Simulation summary

| compound | symmetry | system | theory | remark | result |
|---|---|---|---|---|---|
| HfZr2Cu | P4/mmm | neutral point defect Zr_i, 32-atom supercell | DFT-HSE06 | - | mean density of states in a window of roughly ±0.4 eV centred on EF 0.755 states/eV per atom |
| CoSn4 | Ccce | (110) surface, 8.2 Å film | DFT-HSE06 | - | mean density of states in a window of roughly ±0.2 eV centred on EF 0.412 states/eV per atom |
| NbMo4SSe9 | Cm | sheet, 2-layer | DFT-r2SCAN | - | mean density of states in a window of roughly ±0.2 eV centred on EF 0.353 states/eV per atom |
| FePt4 | I4/m | - | r2SCAN+rVV10 | - | cell volume per atom 14.7 Å³/atom |
| Ba4Sr2AlGaO2 | I4/mmm | - | DFT-PBEsol | doubtful: the cell and its end members may not have kept one structure | energy of mixing ΔE_mix (reference states: Ba2SrAlO and Ba2SrGaO, both in space group P4/mmm) 0.204 meV per atom |
| VNi3 | - | (10-10) film, about 8 Å thick, with Co for the outermost Ni | DFT-PBEsol | doubtful | work function φ 4.79 eV |
| Ga7P6As | Cm | point defect S_P (site 4 of 6), 1-in-12 replacement | DFT (LDA) | doubtful: it includes the strain energy of another functional's geometry | substitutional energy 0.29 eV |
| Ru2GeSn | P4/mmm | neutral point defect v_Ru, 32-atom supercell | optB88-vdW | - | mean density of states in a window of roughly ±0.4 eV centred on EF 0.372 states/eV per atom |
| V3WAl2C2 | P3m1 | Mn substituting for V (site 3 of 3), 1 in 12 | DFT-r2SCAN | doubtful | net spin magnetization integrated over the cell 2.659 μB |
| Y8Ge3SbTe4 | R-3m | neutral point defect N_i, relative to the pure elements, supercell of 32 atoms | rev-vdW-DF2 | doubtful: it includes the strain energy of another functional's geometry | ΔEf -0.60 eV |
| elpasolite-type K2LiFeF6 | - | neutral point defect v_Li, 40-atom supercell | DFT-HSE06 | - | calculated largest spacing between adjacent energy levels near the Fermi level 3.699 eV; calculated energy of the lowest unoccupied state relative to the highest occupied state 0.000 eV; net spin magnetization integrated over the cell 19 μB; largest local spin magnetic moment μ_spin 4.335 μB |
| Ta2Ru3Co3 | P-4m2 | point defect Nb_Ta (next to 8 Co and 4 Ru), 1-in-8 replacement | DFT (LDA) | - | mean density of states in a window of roughly ±0.4 eV centred on EF 1.133 states/eV per atom |
| (0 1 0) Co7Ga3 surface | C2/m | 8.1 Å thick film | DFT-HSE06 | - | calculated energy band gap 0.00 eV |
| D024 ZrPd3 | - | - | vdW-DF3-opt1 | - | mean density of states in a window of roughly ±0.4 eV centred on EF 0.206 states/eV per atom |
| (11-20) RuIrPd surface | P3m1 | 6.8 Å thick film | DFT-HSE06 | - | mean density of states in a window of roughly ±0.2 eV centred on EF 0.718 states/eV per atom |
| (11-20) BaAgZn2 surface | R3m | 6.7 Å thick film | DFT-HSE06 | - | mean density of states in a window of roughly ±0.2 eV centred on EF 0.409 states/eV per atom |